Computed values

DFT-HSE06 predicts that an O$_\text{i}$ center in InGaZnO$_4$ (IGZO) [P2/m] (Ga and Zn ordered in rows, charge +1, spin 1/2, about Cs symmetry, nucleus: In with 6 O at 2.12 to 2.31 Å, 2.31 Å from the atom with the most spin) (remark: the state is in doubt) has a quadrupolar coupling constant C$_Q$ of ¹¹⁵In of 196 MHz, an EFG asymmetry (V$_{xx}$ − V$_{yy}$)/V$_{zz}$ of 0.29, a local spin population from Voronoi analysis of -0.001 electrons, a s-orbital spin population in the atom's PAW sphere of -0.001 electrons and an atomic p spin population ρ$_p$ (PAW sphere) of -0.002 electrons.
DFT-HSE06 gives a Zn$_\text{In}$ center in cubic indium oxide (charge +1, spin 1, on the In site with 6 O at a mean 2.19 Å, about C2 symmetry, nucleus: In with 6 O at 2.12 to 2.27 Å, 2.27 Å from the atom with the most spin, mean of 2 alike) (remark: a lower, rearranged state exists) a quadrupolar coupling constant C$_Q$ of ¹¹⁵In of 186 MHz, an EFG asymmetry (V$_{xx}$ − V$_{yy}$)/V$_{zz}$ of 0.49, a local spin population from Voronoi analysis of -0.005 electrons, a s-orbital spin population in the atom's PAW sphere of -0.002 electrons, an atomic p spin population ρ$_p$ (PAW sphere) of -0.005 electrons and a d-orbital spin population in the atom's PAW sphere of -0.001 electrons.